Computed values

compound  case  theory  O Bader charge averaged over 3 atoms located 2.1 Å from the center of the defect [e]  2-atom average QTAIM charge for the lower-valued of 2 kinds of O site 2.2 Å from the defect centre [e]  Bader charge of one O atom 2.2 Å from the defect center (higher value of the 2 types at that distance) [e]  Bader effective charge of an individual O atom at a distance of 3.2 Å from the defect center [e]  La Bader charge averaged over 6 atoms located 3.7 Å from the center of the defect [e]  La Bader charge averaged over 2 atoms located 3.8 Å from the center of the defect [e]
hexagonal La2O3  Zr_La center, defect charge of +1  r2SCAN meta-GGA  -1.36  -1.42  -1.35  -1.42  2.10  2.09